## rhombohedral AuScS<sub>2</sub> (space group No. 166)
HSE06+BSE results
binding energy of the lowest direct exciton: 0.190 eV
refractive index at 589 nm with excitons: 3.014

## tetragonal Sc<sub>2</sub>ZnIn (space group No. 123), +2.25% shear strain between [100] and [001]
hybrid DFT (HSE06) results
density of states within about 0.2 eV of the Fermi level: 0.499 states/eV per atom
mean Fermi velocity: 4.206 10⁵ m/s
energy relative to the unstrained cell: 2.576 meV/atom
shear stress: 1.784 GPa

## monoclinic W<sub>2</sub>AlGaS<sub>8</sub> (space group No. 8), +4.5% shear strain between [010] and [100]
DFT (r2SCAN) results
remark: without LO-TO splitting
highest zone-center phonon frequency: 460 cm-1

## W3VCN (space group Imm2)
DFT (r2SCAN) results
density: 14.80 g/cm³
mean distance to the nearest neighbour: 2.071 Å
lattice constant a: 4.216 Å
lattice constant b: 4.250 Å
lattice constant c: 7.869 Å
mean distance from the W site to its 3 nearest neighbours: 2.113 Å

## BaMgS2 (space group Pnma)
DFT-PBEsol results
mean electronic relative permittivity: 5.005
mean lattice thermal conductivity at 300 K: 2.394 W/(m K)
mean lattice thermal conductivity at 300 K with a single isotope of each element: 2.420 W/(m K)
long-wavelength refractive index (mean over directions): 2.237

## trigonal Cs<sub>2</sub>PbF<sub>6</sub> (space group No. 164)
vdW-DF3-opt2 results
volume: 19.5 Å³/atom

## rhombohedral BaCuZnIn (space group No. 160)
DFT-PBEsol results
bulk modulus: 45 GPa

## tetragonal WCo<sub>3</sub>Al<sub>2</sub> (space group No. 123), +1.5% biaxial strain in the (001) plane
DFT (r2SCAN) results
lowest optical phonon at the zone centre (negative if imaginary): 124.2 cm⁻¹

## V2W (space group P-3m1)
TM results
density of states within about 0.4 eV of the Fermi level: 1.186 states/eV per atom

## trigonal NaTl<sub>2</sub>GaF<sub>6</sub> (space group No. 164)
PET-MAD-S 1.6 (machine-learned potential) results
elastic constant C44: 3.99 GPa
Poisson's ratio (Hill average): 0.241
longitudinal speed of sound in a polycrystal: 2.128 km/s
transverse speed of sound in a polycrystal: 1.243 km/s
elastic Debye temperature: 157.5 K

## tetragonal BaAuIn<sub>3</sub> (space group No. 107), +1% biaxial strain in the (110) plane
PET-MAD-S 1.6 (machine-learned potential) results
remark: without LO-TO splitting
highest zone-center phonon frequency: 148 cm-1

## MoPt2Ni (space group P4/mmm)
HSE12s results
remark: doubtful
volume: 14.7 Å³/atom